Calculated properties

crystal & symmetry & system & method & energy of substitution [eV] \\
\hline
MgCd2Te3 & Cc & Ag substituting for Cd (site 2 of 2), 1 in 12 & r2SCAN & 1.70 \\